First-principles data

We ran N12-SX on V<sub>S</sub><sup>0</sup> (site 2 of 9) in a sheet of HfSn<sub>4</sub>S<sub>9</sub>Se (30-atom simulation cell) and found that its calculated largest energy gap near the Fermi level is 0.999 eV and its calculated E<sub>LUMO</sub> − E<sub>HOMO</sub> is 0.999 eV.
We ran r2SCAN+SOC on Sc<sub>Rh</sub><sup>0</sup> in MgScRhPt (F-43m, cubic) (32-atom simulation cell) and found that its average DOS within approximately ±0.4 eV of the Fermi level is 0.364 states/eV per atom.
We ran DFT (PBEsol) on UPdIn (P-62m, hexagonal) and found that its average volume per atom is 20.8 Å³ per atom.
When CaScMg4Cu4 (P-1) is calculated with DFT (PBEsol), the average DOS within approximately ±0.4 eV of the Fermi level is 0.558 states/eV per atom and the highest zone-center phonon frequency of the computed cell is 276.6 cm⁻¹.
When Cd<sub>Ag</sub> in Pd<sub>5</sub>AgSi (P4/mmm, tetragonal) (1 out of 4) is calculated with DFT (r2SCAN), the average DOS within approximately ±0.4 eV of the Fermi level is 0.452 states/eV per atom.
When Pd3Te2 (R32) is calculated with PET-OMat-S (machine-learned potential), the average volume per atom is 21.9 Å³ per atom.
When Sb<sub>Ge</sub> in A15 Cr<sub>3</sub>Ge (1 out of 8) is calculated with DFT (PBEsol), the substitutional energy is 1.54 eV.
We ran hybrid DFT (HSE06) on a (010)-oriented film of Co<sub>5</sub>Pt<sub>6</sub>Cu (approximately 11 Å in thickness, {110}-oriented in the parent tetragonal frame, nickel in place of the outermost cobalt) (remark: doubtful: the cells may be in different spin or electronic states, so their differences needn't come from the stated change) and found that its work function φ is 4.88 eV.
We ran hybrid DFT (HSE06) on the (10-10) surface of AlGeO<sub>3</sub> (P-31m, trigonal) (12.6 Å thick film) and found that its E<sub>surf</sub> is 1.36 J/m^2.
When Zr<sub>4</sub>Nb<sub>4</sub>Ni (I4/mmm, tetragonal) is calculated with DFT (r2SCAN) (remark: doubtful: the cell and its end members may not have kept one structure), the alloy formation enthalpy from the I4/mmm parent compounds Zr<sub>8</sub>Ni and Nb<sub>8</sub>Ni is 127.6 meV per atom.
We ran hybrid DFT (HSE06) on V<sub>Sr</sub><sup>0</sup> in Sr<sub>2</sub>NiPoO<sub>6</sub> (C2/m, monoclinic) (30-atom simulation cell) and found that its calculated E<sub>LUMO</sub> − E<sub>HOMO</sub> is 0.000 eV.
When a (001)-oriented film of thorium(IV) carbide (thickness: approx. 8 Å) is calculated with DFT (r2SCAN), the work function φ is 2.69 eV.
We ran DFT (r2SCAN) on N substituting for O (next to 2 Hf and 1 W) in Hf2WTiO8 (C2) (1 in 24) and found that its lattice parameter a is 5.561 angstrom, its cell length b is 10.14 angstrom, its c lattice constant is 5.560 angstrom, its average bond length at the dopant site (3 nearest neighbors) is 2.000 angstrom and its atomic volume change ΔΩ/Ω<sub>0</sub> is -0.093 %.
When CaHf<sub>4</sub>Zn<sub>5</sub> (P4/mmm, tetragonal) is calculated with PET-OMAD-S (machine-learned potential), the G<sub>H</sub> is 38.47 GPa, the Young's modulus (Voigt–Reuss–Hill average) is 101.4 GPa, the C11 is 112.3 GPa, the C12 is 82.36 GPa, the C13 is 80.78 GPa and the C33 is 122.6 GPa.
When the (100) surface of Fe2Sn13 (P-1) (13.6 Å film) is calculated with DFT-LDA, the average DOS within approximately ±0.2 eV of the Fermi level is 0.492 states/eV per atom.
When Ge<sub>5</sub>Si<sub>2</sub>C (Pm, monoclinic) is calculated with N12, the average DOS within approximately ±0.4 eV of the Fermi level is 0.103 states/eV per atom.
When the (0 0 1) surface of LuAP (lutetium orthoaluminate) (5.1 Å thick film) is calculated with r2SCAN-L (remark: doubtful: it includes the strain energy of another functional's geometry), the E<sub>surf</sub> is 1.60 J/m^2.
When the (0 1 0) surface of RbNbS<sub>3</sub> (Cmc2<sub>1</sub>, orthorhombic) (12.1 Å thick film) is calculated with AM05 (remark: doubtful), the work function φ is 4.38 eV.
We ran vdW-DF2 on Ga2SiS (I-42d) and found that its electron effective mass m* is 0.05 m_e.
We ran r2SCAN+D3(BJ)-ATM on a sheet of OsO2Cl2 (I4/mmm) (2 layers) (remark: doubtful) and found that its energy of cleavage is 0.26 J/m^2.
When V<sub>As</sub><sup>0</sup> in Fr<sub>2</sub>AsOF<sub>5</sub> (I4mm, tetragonal) (36-atom supercell, referenced to the pure elements) is calculated with DFT (PBEsol), the ΔE<sub>f</sub> is 10.86 eV.
When Ta<sub>5</sub>V<sub>3</sub>Mo<sub>4</sub>Os<sub>4</sub> (P-43m, cubic) is calculated with DFT (PBEsol), the average DOS within approximately ±0.4 eV of the Fermi level is 0.455 states/eV per atom and the alloy formation enthalpy from the Fm-3m parent compounds Ta<sub>2</sub>MoOs and V<sub>2</sub>MoOs is 41.46 meV per atom.
We ran DFT-LDA on Sb substituting for Mg in orthorhombic MgSiN2 (Pna21) (1 in 8) (remark: doubtful: it includes the strain energy of another functional's geometry) and found that its substitutional energy is 6.37 eV.
We ran PET-OMAD-S (machine-learned potential) on CuAsSe<sub>2</sub> (Pna2<sub>1</sub>, orthorhombic) (remark: doubtful: it relaxed to a cell whose proportions differ from the given one's by over 8%) and found that its E<sub>form</sub> is -0.06 eV atom⁻¹. Experimentally, CuAsSe2 (phase not stated) has a formation enthalpy of -73.8 kJ/mol (298 K, EMF).
We ran rVV10 on Ga substituting for V in VSnS2Se2 (P-3m1) (1 in 4) and found that its average DOS within approximately ±0.4 eV of the Fermi level is 0.448 states/eV per atom, its spin polarization ratio near the Fermi energy is 56.05 %, its net spin magnetization integrated over the cell is 2.082 μ_B and its maximum local spin moment is 0.969 μ_B.
We ran DFT (PBEsol) on FePt5Zn4 (P4/mmm) and found that its minimum optical phonon frequency ω<sub>min</sub> at the Γ point (imaginary modes negative) is 42.71 cm⁻¹.
When the (10-10) surface of K<sub>4</sub>ZnSb<sub>2</sub> (R-3m, rhombohedral) (5.1 Å thick film) is calculated with HISS+SOC, the E<sub>vac</sub> − E<sub>CBM</sub> is 1.43 eV.
When Zr2TiCo3Cu6 (Fmmm) is calculated with DFT (r2SCAN), the bulk modulus K is 169 GPa.
We ran SOGGA11 on vanadium incorporated on the Cr sublattice in Cr<sub>4</sub>Fe<sub>5</sub> (I4/mmm, tetragonal) (1 out of 12) and found that its average DOS within approximately ±0.4 eV of the Fermi level is 1.098 states/eV per atom, its spin polarization ratio near the Fermi energy is 14.94 % and its maximum local spin moment is 2.163 μ_B.
When the (1 1 0) surface of Ga<sub>2</sub>AsBi (I-42d, tetragonal) (14.9 Å thick film) is calculated with hybrid DFT (HSE06), the E<sub>vac</sub> − E<sub>CBM</sub> is 3.90 eV.
When a nanosheet of MnAs<sub>2</sub>F<sub>12</sub> (P-1, triclinic) (2L) is calculated with LDA+U, the maximum local spin moment is 4.630 μ_B.
We ran MS-PBEl on a neutral Pt vacancy (site 3 of 4) in Y3Pt8Cu (Cm) (36-atom cell) and found that its average DOS within approximately ±0.4 eV of the Fermi level is 0.543 states/eV per atom.